Computed values

orthorhombic Zr₂HfPb₃O₉ (space group Cmmm, orthorhombic) by DFT (PBE) (remark: doubtful) => electron effective mass 0.27 m_0
trigonal GeSi₃O₈ (space group P312, trigonal) by DFT (PBEsol) => E − E(P3 ordering) -0.538 meV per atom